DFT results

Q: What does DD-RSH-CAM give for Fe on In's site in zinc-blende InP (space group F-43m) (remark: less sure for a partly filled d or f shell; this method missed its lab check)?
A: The (0/−) charge transition level above the VBM is 0.68 eV and the (0/−) charge transition level below the CBM is 0.77 eV.
When InP (F-43m) is measured, the defect level above the valence band is 0.8 eV (for Fe, deep acceptor, ionisation energy) and the defect level below the conduction band is 0.63 eV (for Fe, deep acceptor, Fe3+ on In site).

Task: estimate the DD-RSH-CAM result for W_Zn in zinc selenide (remark: spin-orbit coupling matters here, and is left out; less sure for a partly filled d or f shell).
Answer: (2+/+) charge transition level above the VBM 1.35 eV, (2+/+) charge transition level below the CBM 1.73 eV, (+/0) charge transition level above the VBM 2.15 eV and (+/0) charge transition level below the CBM 0.93 eV

Q: What does G₀W₀@r²SCAN + r²SCAN+rVV10 relaxation energies give for Cu_i in zinc telluride (remark: a lower state may be missing; the guest may have taken a host atom's site; spin-orbit coupling matters here, and is left out; less sure for a partly filled d or f shell; not converged with the cell's size; not checked against measurements)?
A: The (+/−) charge transition level above the VBM is 2.06 eV.

Q: What does hybrid DFT (HSE06) give for substitutional Au on the W site in freestanding 2H-WSe2 monolayer (remark: such values missed their lab check)?
A: The (−/2−) charge transition level above the VBM is 2.24 eV, the (−/2−) charge transition level below the CBM is -0.16 eV and the (-1/-2) charge transition level relative to the vacuum level is -3.24 eV.